Calculated properties

trigonal Mg3Cd4Hg2Zn3S12 in P31m
functional: LDA
effective mass of electrons: 0.14 m_e

rhombohedral ordered Lu3Al0.5Ga0.5O6 in R-3
functional: LDA
effective mass of electrons: 0.47 m_e

molybdic oxide-II, isolated sheet, 2 layers
functional: SCAN
effective mass of electrons: 0.61 m_e

MgZnS2 in R3m
functional: r2SCAN
effective mass of electrons: 0.22 m_e

triclinic YScGeSiO7 in P1
functional: r2SCAN
effective mass of electrons: 0.53 m_e

monoclinic ordered Ga0.8Al0.2As0.6P0.2Sb0.2 in Cm
functional: PBEsol
effective mass of electrons: 0.05 m_e

monoclinic Ga2Al2SiO8 in Cm
functional: PBE
effective mass of electrons: 0.35 m_e

ordered MoTe0.5S0.5Se, isolated sheet
functional: PBEsol
effective mass of electrons: 1.05 m_e

trigonal ordered Hf0.5Zr0.125Ti0.375S2 in P-3m1
functional: rev-vdW-DF2
remark: doubtful: the gap is so narrow that the bands may be inverted
effective mass of electrons: 0.62 m_e

orthorhombic MgZnSnO4 in Imma
functional: AM05
effective mass of electrons: 0.21 m_e

monoclinic ordered YAl1.5In0.5N3 in C2/m
functional: PBEsol
effective mass of electrons: 0.40 m_e

trigonal ordered Sn0.5Si0.5O2 in P321
functional: LDA
effective mass of electrons: 0.57 m_e

monoclinic H16AsP3F4 in Cm
functional: LDA
effective mass of electrons: 0.61 m_e

sulvanite-type copper niobium sulfide
functional: PBEsol
effective mass of electrons: 1.17 m_e

monoclinic Al2B4P5N in Cm
functional: PBEsol+D3
effective mass of electrons: 0.38 m_e

Bi3SbSeTe5 in Cm, sheet, 2 layers
functional: r²SCAN+rVV10
effective mass of electrons: 0.11 m_e

monoclinic ordered AlAs0.6Sb0.4 in Cm
functional: PBEsol
remark: doubtful
effective mass of electrons: 0.34 m_e

orthorhombic ordered AlP0.5As0.25Sb0.25 in Pmm2
functional: PW91
effective mass of electrons: 0.28 m_e

monoclinic ordered MoS1.5Te0.5 in Cm, isolated sheet, 1 layer
functional: rev-vdW-DF2
effective mass of electrons: 0.57 m_e

tetragonal ordered NaAgSe0.5Te0.25S0.25 in I4mm
functional: PBE
remark: doubtful: the gap is so narrow that the bands may be inverted
effective mass of electrons: 0.07 m_e

rhombohedral Sb2Te3 (antimony tritelluride) in R-3m, isolated sheet, 3 layers
functional: LDA
remark: doubtful: the gap is so narrow that the bands may be inverted
effective mass of electrons: 0.08 m_e

GaAl3Sb2As2 in Amm2
functional: PBEsol
remark: doubtful
effective mass of electrons: 0.06 m_e

monoclinic Al6SbP2As3 in Cm
functional: PBE
remark: doubtful
effective mass of electrons: 0.32 m_e

tetragonal ordered Ga0.2Al0.8P in I-4
functional: PBE
remark: doubtful
effective mass of electrons: 0.34 m_e

monoclinic ordered Ga0.6Al0.2In0.2As0.2Sb0.8 in Cm
functional: r²SCAN+rVV10
effective mass of electrons: 0.04 m_e

orthorhombic SrPbHfTiO6 in Pmmm
functional: PBE
effective mass of electrons: 0.73 m_e

hexagonal WS2 (tungsten disulphide) in P63/mmc, isolated sheet, 3 layers
functional: PBE
effective mass of electrons: 0.57 m_e

tetragonal ordered Mo0.25W0.75S3 in P4
functional: rev-vdW-DF2
effective mass of electrons: 0.39 m_e

LaLu2YO6 in Pm
functional: LDA
remark: doubtful
effective mass of electrons: 0.67 m_e

rhombohedral ordered ZnSn0.5Si0.25Ge0.25O3 in R3
functional: PBE
effective mass of electrons: 0.21 m_e

monoclinic YInAl4N6 in Cm
functional: PBE
effective mass of electrons: 0.30 m_e

Hf2TiSi3O12 in P2
functional: PBEsol
effective mass of electrons: 2.44 m_e